First-principles data

Q: What does LDA give for MgBiO3 in R-3 (+2% biaxial strain in the (10-10) plane)?
A: The calculated direct band gap is 0.604 eV.

Task: estimate the GFN1-xTB (tight binding) result for rhombohedral tungsten disulfide (under uniaxial strain of +1.2% in the [11-20] direction) (remark: doubtful: it relaxed to a cell whose proportions differ from the given one's by over 8%).
Answer: calculated direct band gap 2.037 eV
As measured, unstrained WS2 (3R, R3m) has a smallest direct gap of 2.06 eV (77 K, A exciton transition energy, exciton binding not added).

Q: What does DD-r2SCANH give for ScAl2Ga2N5 in R3m?
A: The calculated direct band gap is 4.330 eV.

Task: estimate the TASK result for GaIn2TeSe2 in No. 156.
Answer: calculated direct band gap 0.882 eV

Task: estimate the HSE03 result for BaCu2S2 in I41/amd (-2% biaxial strain in the (001) plane).
Answer: calculated direct band gap 2.490 eV
As measured, unstrained BaCu2S2 (α, Pnma) has a band gap of 2.3 eV.

Q: What does HSE06 give for CsRb2InBr3Cl in Pm?
A: The calculated direct band gap is 4.216 eV.

Task: estimate the DD-r2SCANH result for ZrSe2I2 in No. 12 (under biaxial strain of +2% in the (001) plane).
Answer: calculated direct band gap 2.425 eV

Q: What does GLLB-SC give for lead tin oxide (Pb3SnO6) in No. 148 (P = 3 GPa)?
A: The calculated direct band gap is 2.708 eV.

Q: What does HSE06 give for AlGa3N3Sb in No. 8 (under biaxial strain of -2.4% in the (001) plane) (remark: doubtful)?
A: The calculated direct band gap is 0.452 eV.

Q: What does DD-r2SCANH give for sodium rubidium selenide (NaRbSe) in No. 129?
A: The calculated direct band gap is 3.152 eV.

Task: estimate the r2SCAN result for InGaAl2N4 in R3m.
Answer: calculated direct band gap 1.441 eV

Q: What does revPBE0+SOC give for Mg3HgSe4 in R-3m?
A: The calculated direct band gap is 1.964 eV.